First-principles data

[hybrid DFT (HSE06)] 4H-SiC (P63mc), pair made of Sc replacing Si and a C antisite on the Si site, 4H polytype, charge 0, spin 1/2, on the hexagonal site of Si and the quasi-cubic site of Si, about Cs symmetry, nucleus: C with 4 Si at 1.88 to 1.89 Å, 2.93 Å from the atom with the most spin: ¹³C Fermi contact term a = 13.2 MHz, ¹³C anisotropic hyperfine parameter b (A∥ = a + 2b) = 4.04 MHz, Voronoi atomic spin population ρ = 0.036 electrons, site-projected net spin of s character (PAW sphere) = 0.002 electrons, spin-up minus spin-down p occupation in the atom's PAW sphere = 0.020 electrons
[r²SCAN on HSE06 geometries] C (Fd-3m), pair made of a substitutional B atom and a substitutional Al atom, charge +1, spin 1/2, about Cs symmetry, nucleus: C with 3 C at 1.50 to 1.52 Å and 1 Al at 1.80 Å, 2.88 Å from the atom with the most spin, mean of 2 alike (remark: probably depends on the cell's size; in a test radical the isotropic part was over 25% off the all-electron value): ¹³C Fermi contact term a = 6.10 MHz, ¹³C anisotropic hyperfine parameter b (A∥ = a + 2b) = 5.78 MHz